Simulation summary

ωB97M-V//ωB97X-D3(BJ) predicts that gaseous SnCl3(OMe2) (name: trichloro(dimethyl ether)tin) (remark: not checked against measurements) has an EA (adiabatic, anion made up of loosely associated fragments) of 3.89 eV.
ωB97M-V//ωB97X-D3(BJ) predicts that gaseous Si(iPr)F3 (name: trifluoro(isopropyl)silane) (remark: the ion is at best metastable; a dipole-bound anion wouldn't show in this basis) has an AEA of -0.88 eV.